Computed values

Na2ZnO2 [P2_1/c, no. 14] / r2SCAN meta-GGA / distance to the next valence band 0.00 eV
La2Rh4InGa3 [P-4m2, no. 115] / r2SCAN meta-GGA / volume 20 Å³ per atom